First-principles data

When vanadium (V, which isn't a vacancy) on Si's site in Si2N2O (space group Cmc21) (charge -1, spin 1, about C1 symmetry, nucleus: V with 1 O at 1.81 Å and 3 N at 1.92 to 1.95 Å, part of the defect and with the most spin) is calculated with r2SCAN on HSE06 geometries (remark: transition-metal guests' couplings missed their lab check; the orbital term is left out, and may be large), the isotropic hyperfine constant a_iso of vanadium-51 is -61.0 MHz and the dipolar ⁵¹V hyperfine coupling T (A∥ = a_iso + 2T) is -26.7 MHz.
We ran DD-PBE0 on HSE06 geometries on Au on Si's site next to interstitial vanadium (V, which isn't a vacancy) in diamond cubic Si (space group Fd-3m) (charge +1, spin 1/2, about C2v symmetry, nucleus: V with 9 Si at 2.43 to 2.77 Å and 1 Au at 2.75 Å, part of the defect and with the most spin) (remark: transition-metal guests' couplings missed their lab check; the ground state is unsure; may be spin-contaminated; the orbital term is left out, and may be large) and found that its isotropic hyperfine constant a_iso of vanadium-51 is -137 MHz and its dipolar ⁵¹V hyperfine coupling T (A∥ = a_iso + 2T) is 28.8 MHz.